DFT results

r2SCAN+U+rVV10 gives Cs3Fe2Br9 (space group P63/mmc) a rms displacement along one axis at 0 K (Cs) of 0.051 Å, a rms displacement along one axis at 0 K (Fe) of 0.051 Å and a rms displacement along one axis at 0 K (Br) of 0.053 Å.

r2SCAN+rVV10 gives Ag2MgSiTe4 (space group I-42m) a rms displacement along one axis at 0 K (Ag) of 0.055 Å, a rms displacement along one axis at 0 K (Mg) of 0.066 Å, a rms displacement along one axis at 0 K (Si) of 0.052 Å and a rms displacement along one axis at 0 K (Te) of 0.044 Å.

r2SCAN+U gives NiCa₂Te₄O₁₀Cl₂ (space group P1̄) a rms displacement along one axis at 0 K (Ca) of 0.050 Å, a rms displacement along one axis at 0 K (Ni) of 0.044 Å, a rms displacement along one axis at 0 K (Te) of 0.036 Å, a rms displacement along one axis at 0 K (Cl) of 0.067 Å and a rms displacement along one axis at 0 K (O) of 0.061 Å.

r2SCAN gives SnCrCuS₄ (space group Imma) a rms displacement along one axis at 0 K (Cu) of 0.050 Å, a rms displacement along one axis at 0 K (Cr) of 0.041 Å, a rms displacement along one axis at 0 K (Sn) of 0.036 Å and a rms displacement along one axis at 0 K (S) of 0.047 Å.